Simulation summary

According to B3LYP, Ga6Al2AsP5Sb2 in Pm, no. 6 (remark: doubtful: it includes the strain energy of another functional's geometry) has an energy of mixing from Ga3AlAs3Sb and Ga3AlP3Sb in the R3m structure of 0.589 meV/atom.